{"formula": "N_O in a-InGaZnO4 (cooling rate 3 K/ps)", "case": "oxygen position formerly bound to one gallium (1.85 Å) and three zinc atoms (2.03, 2.07, 2.09 Å)", "xc": "r2SCAN meta-GGA", "remark": "a learned potential made the glass; not checked against measurements, and a related check on crystals missed; the RPA puts such levels lower in energy; one site in one model", "(+1/-1) level's depth below the conduction band minimum [eV]": 0.67}